First-principles data

When a Ga atom (bonded to 4 O; 3.97 Å from the defect) at an O vacancy (charge +2; the missing O was bonded to 1 In and 2 Ga; nearest metals Ga at 2.0 Å, In at 2.4 Å, Ga at 2.5 Å, Ga at 3.4 Å and Ga at 3.7 Å) in amorphous In-Ga oxide (In:Ga = 1:5) is calculated with HSE06 on r2SCAN geometries (remark: such values missed their lab check; a learned potential made the glass; the structure isn't a minimum in HSE06; includes a lasting rearrangement of the glass), the ⁷¹Ga quadrupolar coupling constant C_Q is 13.7 MHz.
When Si–N bond cleavage in Si(NH₂)₃-NHBH₂ (a cluster model of SiBN) by HF₂⁻ in aqueous solution (associative pathway, 3 additional explicit waters, etchant concentration 1 mol/L) is calculated with ωB97M-V/SMD//B3LYP-D4 (remark: this method missed its lab check; probably overstates the barrier, as another protonated group would leave first; a lower path may exist; ωB97M-V's Si-N barriers are far below those from measured etch rates), the gas-phase electronic term ΔE‡_gas of the Gibbs energy of activation at 25 °C is 11.8 kJ mol⁻¹, the solvation part of ΔG_act (continuum model, T = 25 °C) is 90.5 kJ mol⁻¹, the ZPE correction to the activation free energy at 25 °C is -13.0 kJ mol⁻¹, the thermal enthalpy term in the activation free energy at 25 °C is 1.4 kJ mol⁻¹ and the −TΔS‡ at 25 °C is -1.8 kJ mol⁻¹.
When the gas-phase reaction HfCl4 + Si(NH2)(OSiH3)3 → Hf(NH2)Cl3 + SiCl(OSiH3)3 (second reactant: a molecular model of an amino group on oxide; surface modeled: silicon oxynitride) is calculated with transition-state theory with Eckart tunneling on ωB97M-V//ωB97X-D3(BJ) (remark: not checked against measurements; the pair has a much lower bound form, so the molecule may stay on the site instead; another of the model's groups binds in the highest saddle, which may lie too low; overstated, as the saddle lies below the reactants), the high-pressure-limit log₁₀(reaction efficiency per collision) at 100 °C is -8.3, the high-pressure-limit log₁₀(reaction efficiency per collision) at 200 °C is -8.3, the high-pressure-limit log₁₀(reaction efficiency per collision) at 300 °C is -8.3 and the high-pressure-limit log₁₀(reaction efficiency per collision) at 400 °C is -8.2.
We ran RPBE on a single Ni adatom at an A-type step on Ni(111) and found that its shortest distance to an Ni atom at the bottom of the step is 2.36 Å, its q_Bader at the step foot is 0.03 e and its Hirshfeld local magnetic moment magnitude at the bottom of the step is 0.86 μB.
When the transition state of the gas-phase protolysis MoH2Cp2 + HCOOH → MoH2(HCOO)Cp + CpH (reaction path with spin multiplicity 3) is calculated with ωB97X-D3(BJ), the Mo-C distance (breaking bond) is 2.37 Å, the Mo-C Mayer bond order (breaking bond) is 0.89, the H-O distance (breaking bond) is 1.22 Å, the H-O Mayer bond order (breaking bond) is 0.47, the length of the developing molybdenum–oxygen bond is 2.14 Å and the forming-bond Mo-O Mayer BO is 0.34.
We ran r2SCAN+rVV10 on MoO2Cl2 adsorbed on a full inhibitor layer of tris(dimethylamino)(methyl)silane (bound by SiMe(NMe2)3 + H* → SiC5H15N2* + C2H7N; 1.4 per nm²), less one molecule per cell, on amorphous SiO2 with 4.1 OH per nm² (1.45 nm² cell) (remark: not checked against measurements; one patch of a glass that a learned potential made; the slab has a lower form) and found that its adsorption energy of the intact molecule, negative when bound is -0.91 eV.
We ran one-shot HSE06 on r2SCAN+rVV10 orbitals and geometries on a freestanding (001)-oriented antipolar Pbca HfO₂ thin film with a thickness of 6 cation layers (hkl in the 10.0 × 5.2 × 5.0 Å cell setting, 5 H₂O/52 Å² adsorbed on each face) (remark: this method missed its lab check; some molecules are loosely bound and turn easily; sensitive to the arrangement of H; the k-mesh can miss a band edge) and found that its ionization energy (IE) from the bulk VBM to the mean vacuum level of the two faces is 7.09 eV.
We ran r2SCAN-D4//ωB97X-D3(BJ) on the gas-phase dissociative electron attachment e⁻ + TaF4(NHMe) → TaF3(NHMe) + F⁻ (remark: not checked against measurements) and found that its 0 K thermochemical threshold energy is 3.06 eV.
When the [TiO(H₂O)₅]2+ cation in aqueous media (singlet octahedral complex) is calculated with B3LYP-D4/C-PCM with no outer waters, the harmonic wavenumber of the highest-frequency mode is 3833 cm⁻¹.
We ran harmonic transition-state theory on optB88-vdW//rev-vdW-DF2 on CoH(PF₃)(a) → Co(PF₃)(a) + H(a) on CoSi(100)-Co/Si (remark: the same calculation in rev-vdW-DF2 missed its lab check on barriers) and found that its log10 of the forward rate constant in s⁻¹ at 200 °C is 8.5, its log10 of the forward rate constant in s⁻¹ at 300 °C is 9.3, its log10 of the forward rate constant in s⁻¹ at 400 °C is 10.0 and its log10 of the reverse rate constant in s⁻¹ at 300 °C, per site at unit coverages is 13.1.
We ran DFT-LDA on tetragonal HfO₂ in P42/nmc with Si at 6.25% of the cation sites and uncompensated O vacancies at 3.12% of the O sites (zero stress, one Hf₃₀Si₂O₆₂ special quasirandom structure (SQS)) (remark: the same calculation in r2SCAN+rVV10 missed its lab check; the tetragonal cell is distorted, and is tetragonal only on average; the cell is held, and may deform if free; functionals disagree widely) and found that its orientationally averaged static dielectric constant, clamped cell is 41.9, its smallest principal static relative permittivity, strain-clamped is 20.5, its intermediate principal clamped static permittivity ε^S is 46.9 and its largest principal low-frequency dielectric constant, clamped (fixed strain) is 58.4.
We ran RPBE on the Σ33 (441)[1-10] symmetric tilt grain boundary in fcc Au (remark: not checked against measurements) and found that its separation work is 0.91 J/m2.
When a Ga atom (bonded to 4 O; 3.50 Å from the defect) at interstitial H (charge -1; as H on metal; nearest metals Ga at 1.6 Å, In at 2.1 Å, In at 2.7 Å, Zn at 3.3 Å and In at 3.4 Å) in amorphous InGaZnO4 is calculated with r2SCAN meta-GGA (remark: such values missed their lab check; a learned potential made the glass; usually not the lowest form at this charge), the ⁷¹Ga quadrupolar coupling constant C_Q is 29.3 MHz and the η (EFG) is 0.49.
We ran r2SCAN meta-GGA on the (31-42) twin boundary in WC-type WC (remark: not checked against measurements) and found that its grain boundary energy is 3.815 J/m2 and its interfacial excess volume per unit area is 0.18 Å.
We ran HSE06 hybrid DFT on interstitial C in zinc-blende SiGe [F-43m] (an ordered alloy, charge -1, spin 1/2, about Cs symmetry, nucleus: Si with 1 C at 1.78 Å and 3 Ge at 2.37 to 2.51 Å, 2.79 Å from the atom with the most spin) and found that its Voronoi spin population of the atom is 0.016 electrons, its s-orbital spin population in the atom's PAW sphere is 0.005 electrons, its p-projected spin magnetization within the atom's PAW sphere is -0.003 electrons and its atomic d spin population ρd (PAW sphere) is 0.004 electrons.
When CH3CH(CH3)OH adsorbed on Ru(0001) precovered with 1.9 (EtCp) per nm² (1.59 nm² cell) is calculated with RPBE//rev-vdW-DF2 (remark: the same calculation in rev-vdW-DF2 missed its lab check on clean surfaces), the ΔE_ads (negative for stable adsorption) is 0.30 eV.
We ran r2SCAN meta-GGA on Sb on Si's site next to interstitial H in diamond cubic Si [Fd-3m] (net spin 0 μB at charge +2 and 1 μB at charge +1) (remark: one charge is never the lowest (negative U); the pair isn't bound at some charges; such values missed their lab check) and found that its PL band width W(0 K) for electron capture by the +2 state is 0.08 eV and its photoluminescence linewidth at 0 K for recombination of a valence-band hole with the defect in charge state +1 is 0.08 eV.
We ran B2GP-PLYP-D3(BJ)//ωB97X-D3(BJ) on gas-phase negative ion formation via e⁻ + GeCl₂I₂ → GeClI₂⁻ + Cl (remark: not checked against measurements) and found that its 0 K thermochemical threshold energy is -0.18 eV.
We ran r2SCAN-D4//PBE0-D3(BJ) on the gas-phase reaction Al(iPr)3 + H2O → Al(iPr)2(OH) + C3H8 (remark: not checked against measurements) and found that its ΔrH(298 K) is -166.3 kJ mol⁻¹.
We ran ωB97M-V//ωB97X-D3(BJ) on the dissociation of GaBrI⁻ into GaBr⁻ and I in the gas phase (remark: not checked against measurements) and found that its ΔE of dissociation at 0 K is 3.72 eV.
When the reaction N2* → 2 N* on Co(0001) is calculated with harmonic transition-state theory on RPBE//rev-vdW-DF2, the log10 of the forward rate constant in s⁻¹ at 200 °C is -10.7, the log10 of the forward rate constant in s⁻¹ at 300 °C is -6.7, the log10 of the forward rate constant in s⁻¹ at 400 °C is -3.9, the log10 of the reverse rate constant in s⁻¹ at 300 °C, per site at unit coverages is -3.7 and the log10 of the reactive sticking probability at 300 °C is -21.3.
We ran LC-ωPBE-D3(BJ)/SMD//B3LYP-D4 with no outer waters on the aqueous conversion of [Fe(NH3)4(H2O)2]²⁺ (octahedral, quintet) to [Fe(NH3)4(H2O)2]²⁺ (octahedral, singlet) (remark: not checked against measurements; a species may have a lower form) and found that its standard free energy change ΔG° at 25 °C is 82.5 kJ mol⁻¹.
When gaseous AlCl3(NHMe2) (name: trichloro(dimethylamine)aluminium) is calculated with r2SCAN-D4//ωB97X-D3(BJ) (remark: not checked against measurements; the ion is at best metastable; a dipole-bound anion wouldn't show in this basis), the EA_ad is -0.19 eV.
When the reaction O-H* + O-GaMe2* → (O)2GaMe* + CH4 (later ligand exchange; following O-H* + GaMe3 → O-GaMe2* + CH4; the grafted Ga is bonded to one O and one OH of the surface) on hydroxylated (111) surface of bixbyite-type In₂O₃, bearing 3.4 bridging OH groups per square nanometre (1.78 nm² supercell) is calculated with ωB97M-V//r2SCAN+rVV10 (remark: not checked against measurements; may be largely strain), the reaction energy to the separated products is 1.24 eV, the ΔE_rxn (adsorbed products, before desorption) is 1.01 eV and the product desorption energy is 0.23 eV.
We ran B2GP-PLYP-D3(BJ)//ωB97X-D3(BJ) on the gas-phase ion-pair formation e⁻ + Zn(allyl)Cl → Zn(allyl)⁺ + Cl⁻ + e⁻ (remark: not checked against measurements) and found that its 0 K thermochemical threshold energy is 7.87 eV.
We ran harmonic transition-state theory on RPBE//rev-vdW-DF2 on Mo(PF₃)₄* dissociation to Mo(PF₃)₃* + PF₃* on Mo₃Si(110)-Si and found that its log10 of the forward rate constant in s⁻¹ at 200 °C is 6.7, its log10 of the forward rate constant in s⁻¹ at 300 °C is 8.1, its log10 of the forward rate constant in s⁻¹ at 400 °C is 9.0 and its log10 of the reverse rate constant in s⁻¹ at 300 °C, per site at unit coverages is -2.6.
When the gas-phase reaction SiH3(SiMe3) → SiH2 + SiHMe3 is calculated with PBE0-D3(BJ)//ωB97M-V (remark: the same calculation in ωB97M-V missed its lab check; the saddle lies below the separated products), the ΔH^‡(298 K), single step is 154.5 kJ mol⁻¹.
When the nonpolar orthorhombic Pbcn polymorph of HfO₂ at cation fractions of 6.25% Lu and 6.25% Ta (zero stress, one Hf₂₈Lu₂Ta₂O₆₄ special quasirandom structure (SQS)) is calculated with r2SCAN+rVV10, the average effective coordination number of Lu is 5.9, the mean bond length of lutetium atoms is 2.183 Å, the average effective coordination number of Hf is 5.8, the mean bond length of hafnium atoms is 2.080 Å, the average effective coordination number of Ta is 5.7 and the mean bond length of tantalum atoms is 1.987 Å.
We ran B2GP-PLYP-D3(BJ)//ωB97X-D3(BJ) on the gas-phase dissociative ionization e⁻ + RhMe → Rh⁺ + CH3 + 2 e⁻ (remark: not checked against measurements; a ground state's spin is unsure; an atom's spin-orbit lowering may be too small) and found that its 0 K thermochemical threshold energy is 9.72 eV.
When an isolated system of one neutral copper atom and one neutral rhodium atom (lowest-lying state found, central collision (b = 0), energy in the centre-of-mass frame) is calculated with scalar-relativistic Hartree-Fock (remark: not checked against measurements), the distance of closest approach r0 at E = 1000 eV is 0.608 Å and the distance of closest approach r0 at E = 3000 eV is 0.437 Å.
When P on Se's site in monoclinic As2Se3 [P21/c] (on the 4e site with 2 As neighbours at a mean 2.41 Å) is calculated with r2SCAN+rVV10 with HSE06 band edges (remark: a charge may not be stable; this method missed its lab check on levels), the zero-phonon line for electron capture in charge state 0 is 1.10 eV, the lattice relaxation energy for electron capture by the 0 charge state is 0.26 eV, the mean phonon energy ħω for electron capture at q = 0 is 24 meV, the lower bound on the Huang–Rhys factor S for electron capture in charge state 0 is 11.0, the classical barrier for electron capture by multiphonon emission at a center of charge 0 is 0.67 eV and the PL band width W(300 K) for electron capture by the 0 state is 0.28 eV.
When Hf(NMe2)4 adsorbed on fluorinated rutile TiO2(110), with 5.2 terminal F and 5.2 bridging F per nm² (coverage 0.87 per nm², intact) is calculated with r2SCAN+rVV10 (remark: the gap nearly closes, so it's sensitive to the cell and method; the surface is metastable, as it has a lower form; at best metastable, as a reacted form is lower in r2SCAN+rVV10), the distortion energy of the surface on adsorption is 2.96 eV, the ΔE_def of the adsorbate is 2.97 eV, the interaction energy between the distorted adsorbate and distorted surface is -8.74 eV and the nonlocal dispersion contribution to the adsorption energy is -0.87 eV.